First-principles data

Y11Rh4In9 [Cmmm]; r2SCAN, from the elastic constants; vL (polycrystal) 4.20 km/s; shear-wave speed in the polycrystal 2.32 km/s; θD from the elastic constants Cij 265 K
scheelite-type barium tungsten oxide; r2SCAN, from the elastic constants; vL (polycrystal) 3.94 km/s; shear-wave speed in the polycrystal 2.04 km/s; θD from the elastic constants Cij 263 K
Ruddlesden–Popper Ba3Zr2O7; r2SCAN, from the elastic constants; vL (polycrystal) 6.07 km/s; shear-wave speed in the polycrystal 3.41 km/s; θD from the elastic constants Cij 445 K
Ca2RuH6 [Fm-3m]; r2SCAN, from the elastic constants; vL (polycrystal) 6.01 km/s; shear-wave speed in the polycrystal 3.66 km/s; θD from the elastic constants Cij 552 K
CuScSe2 [C2/m]; r2SCAN+rVV10, from the elastic constants; vL (polycrystal) 4.57 km/s; shear-wave speed in the polycrystal 2.54 km/s; θD from the elastic constants Cij 306 K
ordered ZnSe0.8S0.2 [R3m]; r2SCAN+D3, from the elastic constants; vL (polycrystal) 4.65 km/s; shear-wave speed in the polycrystal 2.46 km/s; θD from the elastic constants Cij 290 K